Calculated properties

amorphous In-Ga-Zn oxide (In:Ga:Zn = 4:2:3), Zn atom (bonded to 4 O; to 5 O without the defect; 2.47 Å from the defect) at interstitial H (charge -1; as H on metal; nearest metals In at 1.8 Å, In at 2.1 Å, Zn at 2.5 Å, Ga at 2.5 Å and Zn at 3.2 Å) | LAK on r2SCAN geometries (remark: such values missed their lab check; a learned potential made the glass; usually not the lowest form at this charge) | quadrupole coupling C_Q of ⁶⁷Zn: -16.0 MHz
amorphous indium gallium zinc oxide with an atomic ratio of In:Ga:Zn = 5:1:3, Zn atom (bonded to 4 O; 3.87 Å from the defect) at an O vacancy holding two H (charge 0; as two H on metals; the missing O was bonded to 2 In and 1 Zn; nearest metals In at 2.1 Å, In at 2.1 Å, Zn at 2.2 Å, In at 3.2 Å and Zn at 3.2 Å) | LAK on r2SCAN geometries (remark: such values missed their lab check; a learned potential made the glass) | quadrupole coupling C_Q of ⁶⁷Zn: -30.6 MHz
am-InGaZnO$_4$, Zn atom (bonded to 3 O; to 4 O without the defect; 2.55 Å from the defect) at an O vacancy holding two H (charge +2; as one H on metal and a hydroxyl; the missing O was bonded to 2 Ga and 1 Zn; nearest metals Ga at 1.8 Å, Ga at 1.9 Å, Zn at 2.5 Å, Zn at 3.9 Å and Ga at 3.9 Å) | LAK on r2SCAN geometries (remark: such values missed their lab check; a learned potential made the glass) | quadrupole coupling C_Q of ⁶⁷Zn: -50.9 MHz
amorphous indium gallium zinc oxide with an atomic ratio of In:Ga:Zn = 1:1:2, Zn atom (bonded to 5 O at 1.94 to 2.17 Å), defect-free, melt-quenched sample 1 | r2SCAN with semicore states (remark: such values missed their lab check; a learned potential made the glass; the sign means little, as η is near 1) | quadrupole coupling C_Q of ⁶⁷Zn: 24.2 MHz
gallium zinc oxide (amorphous, 5 Ga per 1 Zn), Zn atom (bonded to 4 O; 2.44 Å from the defect) at interstitial H (charge +1; as a hydroxyl; nearest metals Zn at 2.4 Å, Ga at 2.6 Å, Ga at 2.6 Å, Zn at 2.8 Å and Zn at 2.8 Å) | r²SCAN (remark: such values missed their lab check; a learned potential made the glass) | quadrupole coupling C_Q of ⁶⁷Zn: 33.0 MHz | field-gradient asymmetry η: 0.08
amorphous In-Zn oxide (In:Zn = 1:3), Zn atom (with a share of the trapped electrons; neighbours O at 2.01, 2.05 and 2.05 Å; nearest metal Zn at 2.45 Å; 4.82 Å from the defect) at interstitial H (charge -1; as a hydroxyl; nearest metals Zn at 2.3 Å, Zn at 2.5 Å, Zn at 2.6 Å, In at 2.7 Å and Zn at 3.0 Å) | LAK on r2SCAN geometries (remark: such values missed their lab check; a learned potential made the glass; it may ionize in a larger cell; metals trap two of the electrons, and in HSE06 such forms are almost never as stable as charge +1) | quadrupole coupling C_Q of ⁶⁷Zn: -11.4 MHz | field-gradient asymmetry η: 0.34
amorphous indium gallium zinc oxide with an atomic ratio of In:Ga:Zn = 5:1:6, Zn atom (bonded to 4 O; 3.58 Å from the defect) at an O vacancy (charge +2; the missing O was bonded to 1 In, 1 Ga and 2 Zn; nearest metals Zn at 2.0 Å, Ga at 2.1 Å, In at 2.3 Å, Zn at 2.8 Å and Zn at 3.0 Å) | r²SCAN (remark: such values missed their lab check; a learned potential made the glass) | quadrupole coupling C_Q of ⁶⁷Zn: -8.3 MHz | field-gradient asymmetry η: 0.89
gallium zinc oxide (amorphous, 1 Ga per 1 Zn), Zn atom (bonded to 4 O; 3.76 Å from the defect) at an O vacancy (charge 0; the missing O was bonded to 1 Ga and 2 Zn; nearest metals Ga at 1.4 Å, Zn at 1.6 Å, Zn at 2.2 Å, Ga at 3.1 Å and Ga at 3.5 Å) | r²SCAN (remark: such values missed their lab check; a learned potential made the glass) | quadrupole coupling C_Q of ⁶⁷Zn: 23.7 MHz | field-gradient asymmetry η: 0.46
gallium zinc oxide (amorphous, 1 Ga per 5 Zn), Zn atom (bonded to 4 O; 3.46 Å from the defect) at an O vacancy holding one H (charge -1; as H on metal; the missing O was bonded to 4 Zn; nearest metals Zn at 1.4 Å, Zn at 1.6 Å, Zn at 1.8 Å, Zn at 2.2 Å and Zn at 3.6 Å) | HSE06 on r2SCAN geometries (remark: such values missed their lab check; a learned potential made the glass; metals trap two of the electrons, and in HSE06 such forms are almost never as stable as charge +1) | quadrupole coupling C_Q of ⁶⁷Zn: -15.8 MHz
amorphous indium gallium zinc oxide with an atomic ratio of In:Ga:Zn = 2:1:1, Zn atom (bonded to 4 O at 1.93 to 2.16 Å), defect-free, melt-quenched sample 7 | HSE06 on r2SCAN geometries (remark: such values missed their lab check; a learned potential made the glass) | quadrupole coupling C_Q of ⁶⁷Zn: 24.8 MHz
amorphous In-Zn oxide (In:Zn = 1:5), Zn atom (bonded to 4 O; to 5 O without the defect; 2.27 Å from the defect) at an O vacancy holding one H (charge +1; as H on metal; the missing O was bonded to 4 Zn; nearest metals Zn at 1.8 Å, Zn at 1.8 Å, Zn at 2.4 Å, Zn at 2.9 Å and Zn at 3.1 Å) | LAK on r2SCAN geometries (remark: such values missed their lab check; a learned potential made the glass) | quadrupole coupling C_Q of ⁶⁷Zn: -21.4 MHz
amorphous In-Ga-Zn oxide (In:Ga:Zn = 1:1:4), Zn atom (bonded to 4 O; 2.53 Å from the defect) at interstitial H (charge +1; as a hydroxyl; nearest metals In at 2.5 Å, Zn at 2.5 Å, Zn at 2.5 Å, Zn at 2.7 Å and In at 2.8 Å) | HSE06 on r2SCAN geometries (remark: such values missed their lab check; a learned potential made the glass; includes a lasting rearrangement of the glass) | quadrupole coupling C_Q of ⁶⁷Zn: -26.9 MHz
gallium zinc oxide (amorphous, 2 Ga per 1 Zn), Zn atom (bonded to 5 O; 2.55 Å from the defect) at interstitial H (charge +1; as a hydroxyl; nearest metals Ga at 2.4 Å, Zn at 2.5 Å, Zn at 2.5 Å, Ga at 2.7 Å and Ga at 2.8 Å) | HSE06 on r2SCAN geometries (remark: such values missed their lab check; a learned potential made the glass) | quadrupole coupling C_Q of ⁶⁷Zn: -27.8 MHz
indium zinc oxide (amorphous, 1 In per 1 Zn), Zn atom (bonded to 4 O at 1.91 to 2.10 Å), defect-free, melt-quenched sample 2 | r²SCAN (remark: such values missed their lab check; a learned potential made the glass) | quadrupole coupling C_Q of ⁶⁷Zn: -21.6 MHz | field-gradient asymmetry η: 0.87
amorphous indium gallium zinc oxide with an atomic ratio of In:Ga:Zn = 3:1:2, Zn atom (bonded to 4 O; 2.48 Å from the defect) at interstitial H (charge -1; as H on metal; nearest metals In at 1.7 Å, Zn at 2.4 Å, Zn at 2.4 Å, Zn at 2.5 Å and In at 2.8 Å) | LAK on r2SCAN geometries (remark: such values missed their lab check; a learned potential made the glass; usually not the lowest form at this charge) | quadrupole coupling C_Q of ⁶⁷Zn: 22.1 MHz
amorphous indium gallium zinc oxide with an atomic ratio of In:Ga:Zn = 1:3:2, Zn atom (bonded to 4 O; 3.56 Å from the defect) at an O vacancy holding two H (charge 0; as two H on metals; the missing O was bonded to 2 Ga and 1 Zn; nearest metals Ga at 1.9 Å, Ga at 2.0 Å, Zn at 2.2 Å, Ga at 3.1 Å and Ga at 3.2 Å) | r²SCAN (remark: such values missed their lab check; a learned potential made the glass) | quadrupole coupling C_Q of ⁶⁷Zn: -32.7 MHz | field-gradient asymmetry η: 0.53
amorphous indium gallium zinc oxide with an atomic ratio of In:Ga:Zn = 3:1:1, Zn atom (bonded to 4 O; 3.71 Å from the defect) at an O vacancy holding two H (charge +2; as one H on metal and a hydroxyl; the missing O was bonded to 3 In and 1 Ga; nearest metals Ga at 1.7 Å, In at 2.3 Å, In at 2.6 Å, In at 2.9 Å and In at 3.3 Å) | LAK on r2SCAN geometries (remark: such values missed their lab check; a learned potential made the glass) | quadrupole coupling C_Q of ⁶⁷Zn: 36.4 MHz
amorphous indium gallium zinc oxide with an atomic ratio of In:Ga:Zn = 3:2:1, Zn atom (bonded to 5 O; 3.52 Å from the defect) at an O vacancy (charge +2; the missing O was bonded to 3 In and 1 Ga; nearest metals Ga at 2.1 Å, In at 2.3 Å, In at 2.4 Å, In at 2.8 Å and Zn at 2.9 Å) | r²SCAN (remark: such values missed their lab check; a learned potential made the glass; includes a lasting rearrangement of the glass) | quadrupole coupling C_Q of ⁶⁷Zn: 26.6 MHz | field-gradient asymmetry η: 0.16
amorphous indium gallium zinc oxide with an atomic ratio of In:Ga:Zn = 1:3:6, Zn atom (bonded to 4 O; 3.06 Å from the defect) at an O vacancy (charge 0; the missing O was bonded to 1 Ga and 3 Zn; nearest metals Zn at 1.5 Å, Zn at 1.6 Å, Zn at 1.9 Å, Ga at 2.6 Å and Zn at 3.1 Å) | HSE06 on r2SCAN geometries (remark: such values missed their lab check; a learned potential made the glass; includes a lasting rearrangement of the glass) | quadrupole coupling C_Q of ⁶⁷Zn: 15.0 MHz
amorphous indium gallium zinc oxide with an atomic ratio of In:Ga:Zn = 2:2:1, Zn atom (bonded to 3 O; 2.95 Å from the defect) at interstitial H (charge -1; as a hydroxyl; nearest metals Ga at 2.4 Å, Zn at 2.4 Å, Ga at 2.6 Å, In at 2.8 Å and Zn at 2.9 Å) | r²SCAN (remark: such values missed their lab check; a learned potential made the glass; it may ionize in a larger cell; metals trap two of the electrons, and in HSE06 such forms are almost never as stable as charge +1) | quadrupole coupling C_Q of ⁶⁷Zn: 47.1 MHz | field-gradient asymmetry η: 0.63
amorphous indium gallium zinc oxide with an atomic ratio of In:Ga:Zn = 2:1:3, Zn atom (bonded to 4 O at 1.98 to 2.06 Å), defect-free, melt-quenched sample 1 | r²SCAN (remark: such values missed their lab check; a learned potential made the glass) | quadrupole coupling C_Q of ⁶⁷Zn: 13.4 MHz | field-gradient asymmetry η: 0.79
amorphous indium gallium zinc oxide with an atomic ratio of In:Ga:Zn = 1:2:1, Zn atom (bonded to 4 O; 3.99 Å from the defect) at an O vacancy (charge 0; the missing O was bonded to 3 Ga; nearest metals Ga at 1.6 Å, Ga at 1.6 Å, Ga at 2.4 Å, Ga at 3.2 Å and Zn at 3.4 Å) | r²SCAN (remark: such values missed their lab check; a learned potential made the glass) | quadrupole coupling C_Q of ⁶⁷Zn: -17.0 MHz | field-gradient asymmetry η: 0.53
amorphous Ga-Zn oxide (Ga:Zn = 1:2), Zn atom (bonded to 4 O; 3.37 Å from the defect) at interstitial H (charge -1; as H on metal; nearest metals Zn at 1.7 Å, Zn at 1.7 Å, Zn at 2.6 Å, Ga at 2.6 Å and Zn at 3.4 Å) | r²SCAN (remark: such values missed their lab check; a learned potential made the glass; usually not the lowest form at this charge) | quadrupole coupling C_Q of ⁶⁷Zn: 26.5 MHz | field-gradient asymmetry η: 0.69